Relaxed structures from a DFT study of these cases:
- solid Mo(C9H14N2)(CO)5 (C9H14N2 has SMILES C=CCN1[C-]=[N+](CC=C)CC1); molecular crystal, hypothetical packing copied from the W analogue
- gaseous Mo(C9H14N2)(CO)5 (C9H14N2 has SMILES C=CCN1[C-]=[N+](CC=C)CC1); hypothetical packing copied from the W analogue

They can include metastable forms, forms that only their symmetry keeps from distorting, and reference structures, such as a clean host or a free molecule. Many lattices were held, and may come from another functional.

The crystal (Mo(C9H14N2)(CO)5), relaxed in rev-vdW-DF2 with the lattice free:
{"group": "P2_1/c", "cell": {"a": 11.111, "b": 10.651, "c": 15.234, "beta": 119.67}, "sites": [["C", "4e", 0.0794, 0.6711, 0.4011], ["C", "4e", 0.1055, 0.6656, 0.5985], ["C", "4e", 0.1834, 0.1099, 0.5699], ["C", "4e", 0.1992, 0.5567, 0.191], ["C", "4e", 0.2149, 0.1109, 0.4835], ["C", "4e", 0.2153, 0.5606, 0.87], ["C", "4e", 0.2183, 0.5984, 0.0351], ["C", "4e", 0.2355, 0.0992, 0.824], ["C", "4e", 0.2557, 0.5, 0.5555], ["C", "4e", 0.2878, 0.022, 0.7824], ["C", "4e", 0.3527, 0.5292, 0.8785], ["C", "4e", 0.3696, 0.0557, 0.3211], ["C", "4e", 0.3793, 0.6848, 0.4944], ["C", "4e", 0.4018, 0.7076, 0.6896], ["H", "4e", 0.0726, 0.1285, 0.5444], ["H", "4e", 0.0888, 0.5462, 0.1701], ["H", "4e", 0.1236, 0.1094, 0.7922], ["H", "4e", 0.1314, 0.5119, 0.8043], ["H", "4e", 0.1401, 0.1647, 0.4171], ["H", "4e", 0.1954, 0.6621, 0.8589], ["H", "4e", 0.227, 0.6564, 0.2073], ["H", "4e", 0.2467, 0.1761, 0.6304], ["H", "4e", 0.2825, 0.1095, 0.2632], ["H", "4e", 0.3017, 0.1537, 0.8917], ["H", "4e", 0.3197, 0.1475, 0.5074], ["H", "4e", 0.4002, 0.012, 0.8147], ["H", "4e", 0.4421, 0.5812, 0.9361], ["H", "4e", 0.4717, 0.0733, 0.3294], ["Mo", "4e", 0.24, 0.6876, 0.5453], ["N", "4e", 0.2077, 0.5243, 0.9595], ["N", "4e", 0.2163, 0.5213, 0.1053], ["O", "4e", 0.0118, 0.1602, 0.1814], ["O", "4e", 0.032, 0.6428, 0.6306], ["O", "4e", 0.2598, 0.1095, 0.0614], ["O", "4e", 0.4589, 0.675, 0.4662], ["O", "4e", 0.494, 0.7186, 0.7714]]}

A free molecule (14 C, 14 H, 1 Mo, 2 N and 5 O atoms), relaxed in rev-vdW-DF2:
36
pbc="F F F"
H 1.091 3.095 -3.887
H 2.172 4.17 -2.818
H 2.335 -4.108 1.823
H 3.159 -2.995 3.067
H 1.267 3.088 -0.798
H 1.559 -1.202 2.541
H -1.021 2.048 -1.278
H -0.433 1.514 -2.872
H 0.405 -3.332 0.593
H -0.587 -2.177 1.516
H 2.258 0.364 -2.122
H 0.988 -0.652 -2.865
H 1.783 -2.379 -1.378
H 2.585 -1.195 -0.308
O -0.899 3.385 1.338
O -3.757 1.186 -1.609
O -4.65 1.308 2.631
O -3.337 -2.517 0.74
O -0.803 -0.265 3.871
C -1.316 2.306 1.203
C -3.102 0.908 -0.688
C -3.702 0.979 2.038
C -2.854 -1.463 0.833
C -1.219 -0.038 2.808
C 1.425 3.378 -2.885
C 2.378 -3.134 2.319
C 0.925 2.792 -1.796
C 1.501 -2.171 2.032
C -0.23 -0.2 -0.188
N 0.338 0.49 -1.208
N 0.484 -1.343 -0.047
C -0.129 1.721 -1.827
C 0.388 -2.318 1.031
C 1.389 -0.272 -1.906
C 1.679 -1.388 -0.91
Mo -2.07 0.418 1.008

A free molecule (14 C, 14 H, 1 Mo, 2 N and 5 O atoms), relaxed in rev-vdW-DF2:
36
pbc="F F F"
H -3.375 2.439 3.33
H -3.487 3.167 1.619
H 1.699 -0.506 1.876
H 3.246 -1.333 2.499
H -2.04 0.563 2.455
H 4.28 -1.131 0.291
H -2.451 0.246 -0.049
H -2.486 2.014 -0.26
H 3.322 0.509 -1.276
H 2.336 -0.944 -1.455
H -0.062 2.796 1.386
H -0.158 3.169 -0.358
H 2.177 2.615 -0.458
H 2.131 1.831 1.146
O -2.134 -2.274 1.522
O -3.177 -0.51 -2.708
O -1.74 -4.523 -2.446
O 0.96 -1.185 -3.986
O 1.728 -3.725 -0.257
C -1.598 -2.106 0.503
C -2.244 -0.922 -2.145
C -1.33 -3.52 -2.016
C 0.395 -1.41 -2.994
C 0.917 -2.953 -0.574
C -3.118 2.371 2.272
C 2.714 -0.86 1.673
C -2.402 1.355 1.788
C 3.269 -0.746 0.467
C 0.14 0.18 -0.422
N -0.607 1.163 0.135
N 1.418 0.63 -0.454
C -2.048 1.191 0.337
C 2.605 -0.146 -0.747
C 0.147 2.404 0.381
C 1.592 1.946 0.191
Mo -0.622 -1.796 -1.265
